DFT results

Compound	Case	Functional	Remark	Result
a-Ga2O3	Ga atom (bonded to 4 O at 1.83 to 1.87 Å) (the lower in coupling of 2 such), defect-free, melt-quenched sample 6	r²SCAN with semicore states	such values missed their lab check; a learned potential made the glass	gallium-71 quadrupolar coupling C_Q -15.1 MHz
amorphous Ga-Zn oxide (Ga:Zn = 5:1)	Ga atom (bonded to 4 O at 1.81 to 1.86 Å) (the lower in coupling of 2 such), defect-free, quenched sample 6	LAK on r²SCAN geometries	such values missed their lab check; a learned potential made the glass	gallium-71 quadrupolar coupling C_Q -14.0 MHz
amorphous InGaZnO_x (In/Ga/Zn molar ratio 1/3/6)	Ga atom (bonded to 4 O; 2.65 Å from the defect) at interstitial H (charge -1; as a hydroxyl; nearest metals Zn at 2.4 Å, Ga at 2.4 Å, Zn at 2.5 Å, Zn at 2.6 Å and Ga at 2.6 Å)	LAK on r²SCAN geometries	such values missed their lab check; a learned potential made the glass; metals trap two of the electrons, and in HSE06 such forms are almost never as stable as charge +1; includes a lasting rearrangement of the glass	gallium-71 quadrupolar coupling C_Q 16.9 MHz
amorphous InGaZnO_x (In/Ga/Zn molar ratio 1/1/2)	Ga atom (neighbours O at 1.89, 1.94, 1.99 and 2.00 Å; H at 1.66 Å; nearest metal Zn at 3.14 Å; 1.66 Å from the defect) at an O vacancy with one H 2.2 Å away (charge -1; as H on metal; the missing O was bonded to 2 Ga and 1 Zn; the metals nearest to the vacant site are Ga at 1.6 Å, Zn at 1.7 Å, Ga at 2.7 Å, Zn at 3.1 Å and Zn at 3.2 Å)	r2SCAN meta-GGA	such values missed their lab check; a learned potential made the glass; metals trap two of the electrons, and in HSE06 such forms are almost never as stable as charge +1; includes a lasting rearrangement of the glass	gallium-71 quadrupolar coupling C_Q -10.0 MHz; quadrupolar asymmetry 0.80
amorphous indium gallium oxide with an atomic In:Ga ratio of 1:5	Ga atom (with a share of the trapped electrons; neighbours O at 1.89, 2.05 and 2.08 Å; H at 2.08 Å; nearest metal Ga at 2.77 Å; 1.44 Å from the defect) at an O vacancy holding one H (charge -1; as H on metal; the missing O was bonded to 4 Ga; nearest metals Ga at 1.4 Å, Ga at 1.8 Å, Ga at 2.3 Å, Ga at 2.5 Å and Ga at 3.3 Å)	HSE06 on r²SCAN geometries	such values missed their lab check; a learned potential made the glass; it may ionize in a larger cell; metals trap two of the electrons, and in HSE06 such forms are almost never as stable as charge +1	gallium-71 quadrupolar coupling C_Q -29.5 MHz; quadrupolar asymmetry 0.76
amorphous In-Ga oxide (In:Ga = 1:2)	Ga atom (bonded to 4 O; 3.75 Å from the defect) at an O vacancy (charge 0; the missing O was bonded to 2 In and 1 Ga; nearest metals Ga at 1.4 Å, In at 2.1 Å, In at 2.5 Å, Ga at 2.9 Å and Ga at 3.3 Å)	r2SCAN meta-GGA	such values missed their lab check; a learned potential made the glass; the sign means little, as η is near 1	gallium-71 quadrupolar coupling C_Q 15.4 MHz; quadrupolar asymmetry 0.93
amorphous InGaZnO_x (In/Ga/Zn molar ratio 1/4/1)	Ga atom (neighbours O at 1.80, 1.83 and 1.93 Å; H at 1.62 Å; nearest metal Ga at 3.08 Å; 1.62 Å from the defect) at an O vacancy holding one H (charge +1; as H on metal; the missing O was bonded to 1 In, 2 Ga and 1 Zn; nearest metals Ga at 1.8 Å, Zn at 2.1 Å, Ga at 2.3 Å, In at 2.4 Å and Ga at 3.5 Å)	HSE06 on r²SCAN geometries	such values missed their lab check; a learned potential made the glass	gallium-71 quadrupolar coupling C_Q 18.9 MHz; quadrupolar asymmetry 0.71
amorphous Ga-Zn oxide (Ga:Zn = 1:1)	Ga atom (bonded to 4 O; 3.82 Å from the defect) at an O vacancy (charge 0; the missing O was bonded to 2 Ga and 1 Zn; nearest metals Ga at 1.2 Å, Ga at 1.6 Å, Zn at 2.1 Å, Zn at 2.8 Å and Ga at 3.2 Å)	HSE06 on r²SCAN geometries	such values missed their lab check; a learned potential made the glass; the sign means little, as η is near 1	gallium-71 quadrupolar coupling C_Q 20.8 MHz